First-principles data

- ordered AgGaS1.5Te0.5 in C2, monoclinic: PBEsol effective mass of electrons 0.10 m₀
- ZrMoW2N2 in Amm2, orthorhombic: HSE06 D(E) averaged from about 0.2 eV below to about 0.2 eV above EF 0.364 states/eV per atom
- TiAl2 in Cmcm, orthorhombic: r2SCAN room-temperature resistivity 34 μΩ·cm
- WNi3 in P63/mmc, hexagonal: EAM (force field) ΔE relative to I4/mmm 11.93 meV atom⁻¹
- Pb2GeSSe5 in P3m1, trigonal: r2SCAN+rVV10 formation energy from the elements -0.1 eV/atom
- MgLaCu2 in P63/mmc, hexagonal: PBEsol bulk modulus B 66 GPa
- Sr2SnSe3 in P-3m1, trigonal: PBEsol Debye temperature from elastic wave velocities 253.1 K
- BaZnO2 (barium zincate) in Cmcm, orthorhombic, +3% (010) biaxial strain: HSE06 theoretical smallest direct gap 3.685 eV
- Zr2SbS in R3m, on the lattice of Ti2SbS: r2SCAN D(E) averaged from about 0.2 eV below to about 0.2 eV above EF 0.455 states/eV per atom, mean Fermi speed 6.157 10⁵ m/s, ħω_p (directional average) 5.371 eV, intraband plasma energy for polarisation parallel to the basal plane 5.319 eV, Drude plasma energy ħω_p along the c axis 5.473 eV, direction-averaged ρλ 11.52 10⁻¹⁶ Ω m²
- Sc2HfN3 in Immm, orthorhombic: PBEsol (remark: without LO-TO splitting) ω_max(Γ) 573 1/cm
- V7Ge in Pm-3, cubic: PET-OMat-S (machine-learned potential) formation energy from the elements -0.2 eV/atom
- Na2PtI6 in R-3, -3% uniaxial strain along [11-20]: HSE06+D3(BJ) theoretical smallest direct gap 2.026 eV, elastic strain energy 2.168 meV atom⁻¹, σ (uniaxial, tension positive) -0.705 GPa
- SrBrCl in P4/nmm, tetragonal, 1:1 superlattice: HSE06 theoretical bandgap energy 5.4 eV
- Tl2MnCl5Br in I4mm, tetragonal: r2SCAN+rVV10 magnetic moment per atom 0.3 μB/atom
- YZrSn in P4/nmm, tetragonal: SevenNet-0 (machine-learned potential) formation energy from the elements -0.6 eV/atom
- CdAgZn in P-6m2: PBEsol bulk modulus B 93 GPa